Ti₂N₂F in I4/mmm
functional: DFT (r2SCAN)
principal component of the electric field gradient at the titanium site: 3.86 ×10²¹ V/m²
asymmetry parameter η of the Ti EFG tensor: 0.00
absolute value of eQV_zz/h at the titanium nucleus: 23.0 MHz
highest zero-field quadrupole resonance frequency of the Ti nuclei: 4.94 MHz
principal component of the electric field gradient at the nitrogen site: 0.10 ×10²¹ V/m²
asymmetry parameter η of the N EFG tensor: 0.00

Ni7GeSb2P2 in I4/mmm
functional: DFT (r2SCAN)
principal component of the electric field gradient at the germanium site: 0.73 ×10²¹ V/m²
asymmetry parameter η of the Ge EFG tensor: 0.00
absolute value of eQV_zz/h at the germanium nucleus: 3.44 MHz
highest zero-field quadrupole resonance frequency of the Ge nuclei: 0.573 MHz
principal component of the electric field gradient at the antimony site: 4.64 ×10²¹ V/m²
asymmetry parameter η of the Sb EFG tensor: 0.00

Mn₂EuGeN in Cmcm
functional: DFT (r2SCAN)
principal component of the electric field gradient at the nitrogen site: -1.40 ×10²¹ V/m²
asymmetry parameter η of the N EFG tensor: 0.02
absolute value of eQV_zz/h at the nitrogen nucleus: 0.691 MHz
highest zero-field quadrupole resonance frequency of the N nuclei: 0.522 MHz

Y2Mg3Cu in R-3m
functional: DFT (r2SCAN)
principal component of the electric field gradient at the copper site: 2.22 ×10²¹ V/m²
asymmetry parameter η of the Cu EFG tensor: 0.00
absolute value of eQV_zz/h at the copper nucleus: 11.8 MHz
highest zero-field quadrupole resonance frequency of the Cu nuclei: 5.92 MHz